[HISS] O vacancy with added F near the interface of monoclinic HfO₂(001) on amorphous SiO₂, 0.7 Å into the monoclinic HfO2 from interface 1 (remark: one site in one model; shallow levels aren't counted; its rebonding leaves an atom further out short of a bond): q_stable at EF = E_VBM of monoclinic HfO₂ = 1 e, q_stable (EF at CBM of m-HfO₂) = -1 e